Computed values

| Compound | Case | Functional | Remark | Result |
|---|---|---|---|---|
| wurtzite-type AlN with zinc substituted on 16.7% and silicon on 16.7% of the cation sites | (0001) epitaxial film, biaxial strain of 0%, alloy modelled by one Al32Zn8Si8N48 SQS, spatially uniform P reversal passing through hexagonal BN-like layers | DFT (PBEsol) | not checked against measurements | energy barrier for polarization reversal 470.0 meV per formula unit; ΔE between final and initial polarization states, E_final − E_initial, with dopants kept on their original sites 0.2 meV per formula unit; Ps = ΔP/2 along the c axis 137.4 μC/cm² |
| wurtzite Al0.75Sc0.25N co-doped with Be on 8.33% of cation sites and O on 8.33% of anion sites | unstressed, one Al32Sc12Be4N44O4 SQS, uniform polarity inversion across the flat-layer hexagonal state | HSE06 on r2SCAN+rVV10 geometries | not checked against measurements | energy barrier for polarization reversal 119.6 meV per formula unit |
| polar orthorhombic (Pca21) ZrO2 with La on 3.12% of the cation sites and V on 3.12% of the cation sites | 0 GPa, one Zr30LaVO64 quasirandom supercell, spatially uniform +P to −P switching, tetragonal pathway | DFT-LDA | not checked against measurements | energy barrier for polarization reversal 20.5 meV per formula unit; ΔE between final and initial polarization states, E_final − E_initial, with dopants kept on their original sites -9.2 meV per formula unit; Ps = ΔP/2 along the c axis 51.4 μC/cm² |
| polar orthorhombic (Pca21) ZrO2 | (101) film at +3% biaxial strain, uniform polarization reversal with oxygen crossing the cation planes, through Pbcm | HSE06 on r2SCAN+rVV10 geometries | not checked against measurements | energy barrier for polarization reversal 212.7 meV per formula unit |
| Ca-substituted wurtzite ZnS (25% cation-site substitution) | zero stress, one Zn36Ca12S48 SQS supercell, best unconstrained minimum-energy path found for switching 48 f.u. | r2SCAN meta-GGA | not checked against measurements | energy barrier for polarization reversal 56.5 meV per formula unit |
| wurtzite-type AlN with calcium substituted on 16.7% and zirconium on 16.7% of the cation sites | (0001) epitaxial film, biaxial strain of +3%, alloy modelled by one Al32Ca8Zr8N48 SQS, spatially uniform P reversal passing through hexagonal BN-like layers | r2SCAN+rVV10 | not checked against measurements | energy barrier for polarization reversal 151.8 meV per formula unit; ΔE between final and initial polarization states, E_final − E_initial, with dopants kept on their original sites -18.2 meV per formula unit; Ps = ΔP/2 along the c axis 93.7 μC/cm² |
| Ca-substituted wurtzite Zn0.67Mg0.33O (8.33% cation-site substitution) | zero stress, one Zn28Mg16Ca4O48 SQS supercell, best unconstrained minimum-energy path found for switching 48 f.u. | r2SCAN+rVV10 | not checked against measurements; its saddle is one of uniform reversal | energy barrier for polarization reversal 38.2 meV per formula unit |
| wurtzite-type AlN with magnesium substituted on 8.33% and titanium on 8.33% of the cation sites | (0001) epitaxial film, biaxial strain of +3%, alloy modelled by one Al40Mg4Ti4N48 SQS, spatially uniform P reversal passing through hexagonal BN-like layers | DFT (PBEsol) | not checked against measurements | energy barrier for polarization reversal 94.9 meV per formula unit; ΔE between final and initial polarization states, E_final − E_initial, with dopants kept on their original sites 4.8 meV per formula unit; Ps = ΔP/2 along the c axis 110.3 μC/cm² |
| wurtzite Al0.75Sc0.25N co-doped with Ti on 8.33% of cation sites and C on 8.33% of anion sites | unstressed, one Al32Sc12Ti4C4N44 SQS, uniform polarity inversion across the flat-layer hexagonal state | HSE06 on r2SCAN+rVV10 geometries | not checked against measurements | energy barrier for polarization reversal 91.4 meV per formula unit |
| polar orthorhombic (Pca21) HfO2 with La on 6.25% of the cation sites and compensating vacancies on 1.56% of the O sites | film orientation (111), biaxial strain +1%, one Hf30La2O63 SQS, switching path: uniform, polar ↔ spacer layer swap | r2SCAN+rVV10 | not checked against measurements | energy barrier for polarization reversal 77.3 meV per formula unit; ΔE between final and initial polarization states, E_final − E_initial, with dopants kept on their original sites 25.8 meV per formula unit; Ps = ΔP/2 along the c axis 43.8 μC/cm²; spontaneous polarization in the film thickness direction 25.2 μC/cm² |
| wurtzite Al0.75Sc0.25N co-doped with Si on 2.08% of cation sites and C on 2.08% of anion sites | unstressed, one Al35Sc12SiCN47 SQS, uniform polarity inversion across the flat-layer hexagonal state | HSE06 on r2SCAN+rVV10 geometries | not checked against measurements | energy barrier for polarization reversal 129.1 meV per formula unit |
| polar orthorhombic (Pca21) Hf0.5Zr0.5O2 with Tm on 12.5% of the cation sites and compensating vacancies on 3.12% of the O sites | zero stress, one Hf14Zr14Tm4O62 SQS supercell, coherent switching, oxygen moving across the cation planes, Pbcm pathway | r2SCAN+rVV10 | not checked against measurements | energy barrier for polarization reversal 169.1 meV per formula unit; ΔE between final and initial polarization states, E_final − E_initial, with dopants kept on their original sites 19.9 meV per formula unit; Ps = ΔP/2 along the c axis 70.5 μC/cm² |
| Ce-doped polar orthorhombic Hf0.5Zr0.5O2 (Pca2₁) with Ce on 12.5% of cation sites | (001)-oriented film at 0% epitaxial strain, biaxial, one Hf14Zr14Ce4O64 special quasirandom structure, uniform switching through the t-phase | r2SCAN meta-GGA | not checked against measurements | energy barrier for polarization reversal 43.6 meV per formula unit; ΔE between final and initial polarization states, E_final − E_initial, with dopants kept on their original sites 3.5 meV per formula unit; Ps = ΔP/2 along the c axis 46.2 μC/cm² |
| Ce-doped polar orthorhombic Hf0.5Zr0.5O2 (Pca2₁) with Ce on 6.25% of cation sites | (001)-oriented film at +3% epitaxial strain, biaxial, one Hf15Zr15Ce2O64 special quasirandom structure, uniform switching through the t-phase | r2SCAN+rVV10 | not checked against measurements; the path passes a structure below both polar states; the tetragonal structure is no minimum here, so the path may pass by others | energy barrier for polarization reversal 36.0 meV per formula unit |
| wurtzite-type GaN with lithium substituted on 16.7% and tantalum on 16.7% of the cation sites | unstressed, one Ga32Li8Ta8N48 SQS, uniform polarity inversion across the flat-layer hexagonal state | r2SCAN meta-GGA | not checked against measurements | energy barrier for polarization reversal 182.7 meV per formula unit; ΔE between final and initial polarization states, E_final − E_initial, with dopants kept on their original sites -8.0 meV per formula unit; Ps = ΔP/2 along the c axis 115.9 μC/cm² |
| wurtzite AlN with Be on 4.17% of the cation sites and Zr on 4.17% of the cation sites | stress-free, one quasi-random Al44Be2Zr2N48 cell, uniform polarization reversal through the layered hexagonal structure | HSE06 on r2SCAN+rVV10 geometries | not checked against measurements | energy barrier for polarization reversal 199.8 meV per formula unit |
| wurtzite Zn0.67Mg0.33O with Ti on 4.17% of the cation sites and compensating vacancies on 4.17% of the cation sites | stress-free, one quasi-random Zn28Mg16Ti2O48 cell, lowest unconstrained path found for polarization reversal in 48 formula units | DFT-LDA | not checked against measurements | energy barrier for polarization reversal 8.7 meV per formula unit |
| polar orthorhombic (Pca21) ZrO2 with Mg on 6.25% of the cation sites and compensating vacancies on 3.12% of the O sites | (001) film at +2% biaxial strain, one quasi-random Zr30Mg2O62 cell, lowest unconstrained path found for polarization reversal in 32 formula units | HSE06 on r2SCAN+rVV10 geometries | not checked against measurements | energy barrier for polarization reversal 11.3 meV per formula unit |
| polar orthorhombic (space group No. 29) HfO2 with Ca on 3.12% of cation sites, compensating V_O on 1.56% and uncompensated V_O on 3.12% of O sites | stress-free boundary conditions, one quasirandom Hf31CaO61 simulation cell, whole-cell polarization switching that swaps polar and spacer layers | DFT (PBEsol) | not checked against measurements | energy barrier for polarization reversal 66.4 meV per formula unit; ΔE between final and initial polarization states, E_final − E_initial, with dopants kept on their original sites 30.0 meV per formula unit; Ps = ΔP/2 along the c axis 51.3 μC/cm² |
| polar orthorhombic (Pca21) HfO2 with Al on 12.5% of the cation sites, Si on 6.25% of the cation sites and compensating vacancies on 3.12% of the O sites | stress-free, one quasi-random Hf26Al4Si2O62 cell, uniform polarization reversal with the polar and spacer layers swapping roles | r2SCAN meta-GGA | not checked against measurements; includes an atom's hop to another site | energy barrier for polarization reversal 64.5 meV per formula unit; ΔE between final and initial polarization states, E_final − E_initial, with dopants kept on their original sites -18.7 meV per formula unit; Ps = ΔP/2 along the c axis 36.9 μC/cm² |
| polar orthorhombic (Pca21) ZrO2 with La on 6.25% of the cation sites and compensating vacancies on 1.56% of the O sites | (111) epitaxial film, +1% biaxial strain, alloy modeled by one Zr30La2O63 SQS, polarization reversal of 32 formula units along the lowest path found without constraints | r2SCAN+rVV10 | not checked against measurements | energy barrier for polarization reversal 38.7 meV per formula unit |
| wurtzite-type GaN with lithium substituted on 12.5% and silicon on 25% of the cation sites | unstressed, one Ga30Si12Li6N48 SQS, uniform polarity inversion across the flat-layer hexagonal state | DFT-LDA | not checked against measurements | energy barrier for polarization reversal 390.2 meV per formula unit; ΔE between final and initial polarization states, E_final − E_initial, with dopants kept on their original sites 0.0 meV per formula unit; Ps = ΔP/2 along the c axis 142.2 μC/cm² |
| wurtzite Zn0.67Mg0.33O with Ce on 2.08% of the cation sites and compensating vacancies on 2.08% of the cation sites | stress-free, one quasi-random Zn30Mg16CeO48 cell, uniform polarization reversal through the layered hexagonal structure | r2SCAN+rVV10 | not checked against measurements; probably an upper bound | energy barrier for polarization reversal 56.1 meV per formula unit |
| polar orthorhombic (Pca21) ZrO2 with Sr on 3.12% of the cation sites, compensating vacancies on 1.56% of the O sites and uncompensated vacancies on 3.12% of the O sites | stress-free, one quasi-random Zr31SrO61 cell, uniform polarization reversal with oxygen crossing the cation planes, through Pbcm | r2SCAN meta-GGA | not checked against measurements | energy barrier for polarization reversal 137.6 meV per formula unit; ΔE between final and initial polarization states, E_final − E_initial, with dopants kept on their original sites 12.2 meV per formula unit; Ps = ΔP/2 along the c axis 66.0 μC/cm² |